Calculated properties

Compound, Symmetry, System, Method, Remark, Result
Ca2Cu4Ga3Si, P-4m2, -, PET-OMAD-S (machine-learned potential), -, shear modulus (Hill average) 26.56 GPa; Young's modulus (Hill average) 71.54 GPa; elastic constant C11 116.2 GPa; elastic constant C12 41.37 GPa; elastic constant C13 69.06 GPa; elastic constant C33 115.5 GPa
PbCuYS3, #62, "Sb substitutional on Pb (Sb_Pb), sublattice concentration 1/8", r2SCAN meta-GGA, -, net spin moment of the cell 1 μB; largest spin moment on one atom 0.368 μB
RuZr4(100) surface, #87, 11.7 Å thick, optB88-vdW, -, theoretical band gap 0.00 eV
Sc5Pd4Si6, C2/m, "Mg substituting for Sc (12-fold site), 1 in 10", r2SCAN meta-GGA, -, substitution energy 1.79 eV
BiCoLa4Sb, #38, -, SevenNet-0 (machine-learned potential), -, formation energy -0.66 eV per atom
PtNiCu2, I4/mmm, "Mn substituting for Ni, 1 in 8", DFT (PBEsol), -, density of states within about 0.4 eV of the Fermi level 1.161 states/eV per atom; spin polarisation near the Fermi level -4.33 %; net spin moment of the cell 5.079 μB; largest spin moment on one atom 3.591 μB
AuFr5Br4(100) surface, #139, 5.2 Å thick, HSE06 hybrid DFT, -, theoretical band gap 3.35 eV
Ni2PdGe2Si, #99, -, DFT (PBEsol), -, density of states within about 0.4 eV of the Fermi level 0.453 states/eV per atom
CaPbHf2O6, Imm2, -, DD-RSH-CAM, -, theoretical widest gap near the Fermi level 5.212 eV; theoretical gap between filled and empty levels 5.212 eV
AlNiPtCo, #160, -, EAM (force field), doubtful: it relaxed to a cell whose proportions differ from the given one's by over 8%, shear modulus (Hill average) 49.44 GPa; Young's modulus (Hill average) 134.3 GPa; elastic constant C11 239.8 GPa; elastic constant C12 132.4 GPa; elastic constant C13 112.0 GPa; elastic constant C33 231.6 GPa
InAlB2N4, Pm, "neutral Al-on-In antisite, 32-atom cell, from the pure elements", DFT-LDA, doubtful: it includes the strain energy of another functional's geometry, formation energy -3.48 eV
MgPd3Au3, P63/m, -, EAM (force field), -, volume 16.4 Å³ per atom
BaIrGa2, P63/mmc, "(10-10) surface, 7.4 Å film", vdW-DF-cx, -, density of states within about 0.2 eV of the Fermi level 0.969 states/eV per atom
ZrHf4S5Se5, #8, "Bi substitutional on Se (Bi_Se) (site 5 of 5), sublattice concentration 1/10", r2SCAN+D3(BJ)-ATM+SOC, doubtful: it includes the strain energy of another functional's geometry, substitution energy 2.79 eV
NiTiSc, #189, "vanadium substitutional on Ti, sublattice concentration 1/9", PET-OMat-S (machine-learned potential), -, substitution energy 0.50 eV
Ba4Ta2O9, P63/m, "Hf substituting for Ba (site 2 of 3), 1 in 8", DFT-LDA, doubtful, net spin moment of the cell 0.204 μB; largest spin moment on one atom 0.042 μB